Simulation summary

Calculations on AgOsCl<sub>6</sub> (#84) with r2SCAN meta-GGA yield a distance between the nearest osmium and chlorine atoms of 2.30 Å and a distance between the nearest silver and chlorine atoms of 2.64 Å.

Calculations on PmCu<sub>3</sub>S<sub>3</sub> (#148) with r2SCAN meta-GGA yield a distance between the nearest copper and sulfur atoms of 2.32 Å and a distance between the nearest promethium and sulfur atoms of 2.82 Å.

With r2SCAN meta-GGA, we obtain for LiTaO<sub>3</sub> (lithium tantalate) (#99) a distance between the nearest tantalum and oxygen atoms of 1.82 Å and a distance between the nearest lithium and oxygen atoms of 2.10 Å.

Calculations on Na<sub>4</sub>NiPd<sub>3</sub>O<sub>8</sub> (#12) with r2SCAN+U yield a distance between the nearest palladium and oxygen atoms of 2.02 Å, a distance between the nearest nickel and oxygen atoms of 2.06 Å and a distance between the nearest sodium and oxygen atoms of 2.17 Å.

With r2SCAN meta-GGA, we obtain for Sc<sub>8</sub>SiTe<sub>4</sub>Se<sub>3</sub> (#166) a distance between the nearest scandium and silicon atoms of 2.63 Å, a distance between the nearest scandium and selenium atoms of 2.71 Å and a distance between the nearest scandium and tellurium atoms of 2.96 Å.

Calculations on Sr<sub>2</sub>CaOsO<sub>6</sub> (#14) with r2SCAN meta-GGA yield a distance between the nearest osmium and oxygen atoms of 1.91 Å, a distance between the nearest calcium and oxygen atoms of 2.26 Å and a distance between the nearest strontium and oxygen atoms of 2.52 Å.

Calculations on Fe<sub>2</sub>TaS<sub>3</sub> (#11) with r2SCAN+rVV10 yield a distance between the nearest iron and sulfur atoms of 2.32 Å and a distance between the nearest tantalum and sulfur atoms of 2.39 Å.

Calculations on Cu<sub>15</sub>AuAl<sub>4</sub> (#123) with r2SCAN meta-GGA yield a distance between the nearest copper and aluminum atoms of 2.55 Å, a NN Cu–Cu separation of 2.56 Å and a distance between the nearest copper and gold atoms of 2.60 Å.

With r2SCAN meta-GGA, we obtain for Rb<sub>3</sub>LiPu<sub>2</sub>O<sub>9</sub> (#164) a distance between the nearest plutonium and oxygen atoms of 1.92 Å, a distance between the nearest lithium and oxygen atoms of 2.35 Å and a distance between the nearest rubidium and oxygen atoms of 2.98 Å.

With r2SCAN meta-GGA, we obtain for Fe<sub>5</sub>Co<sub>2</sub> (#12) a distance between the nearest iron and cobalt atoms of 2.43 Å and a NN Fe–Fe separation of 2.46 Å.

With r2SCAN+rVV10, we obtain for Sn<sub>3</sub>O<sub>2</sub>F<sub>2</sub> (#62) a distance between the nearest tin and fluorine atoms of 2.03 Å and a distance between the nearest tin and oxygen atoms of 2.15 Å.

Calculations on K<sub>2</sub>LiLuBi<sub>2</sub> (#72) with r2SCAN+rVV10 yield a distance between the nearest lutetium and bismuth atoms of 3.01 Å, a distance between the nearest lithium and bismuth atoms of 3.04 Å and a distance between the nearest potassium and bismuth atoms of 3.60 Å.

Calculations on Ca<sub>8</sub>PtSn<sub>2</sub> (#12) with r2SCAN meta-GGA yield a distance between the nearest calcium and platinum atoms of 2.94 Å and a distance between the nearest calcium and tin atoms of 3.21 Å.

With r2SCAN+rVV10, we obtain for BaCaCdBr<sub>6</sub> (#163) a distance between the nearest cadmium and bromine atoms of 2.78 Å, a distance between the nearest calcium and bromine atoms of 2.88 Å and a distance between the nearest barium and bromine atoms of 3.21 Å.

With r2SCAN meta-GGA, we obtain for SmNiGa<sub>4</sub> (#63) a distance between the nearest nickel and gallium atoms of 2.31 Å, a NN Ga–Ga separation of 2.58 Å and a distance between the nearest samarium and gallium atoms of 2.92 Å.

With r2SCAN meta-GGA, we obtain for MnZnAl<sub>2</sub> (#139) a NN Al–Al separation of 2.70 Å and a distance between the nearest manganese and zinc atoms of 2.70 Å.